Simulation summary

MACE-MPA-0 (machine-learned potential) predicts that CoNi3GeSi3 [Imm2] (remark: doubtful: the cell and its end members may not have kept one structure) has an energy of mixing from Ni4GeSi3 and Co4GeSi3 in the Amm2 structure of -11.74 meV/atom.